DFT results

According to LDA, SnTaNbS4O2 (Cm, No. 8) (remark: doubtful: it includes the strain energy of another functional's geometry) has a SnTaNbO6–SnTaNbS6 mixing energy (Cm endmembers as reference) of -70.17 meV atom⁻¹.